Simulation summary

According to r²SCAN+rVV10//rev-vdW-DF2, dissociation of adsorbed Si₂Cl₆ into SiCl₂SiCl₃* and Cl* on Si-terminated Mo₅Si₃(110) (remark: the same calculation in rev-vdW-DF2 missed its lab check) has a barrier height from the adsorbed reactant to the transition state of 0.33 eV and a transition-state energy relative to the gas-phase reactant of -0.22 eV.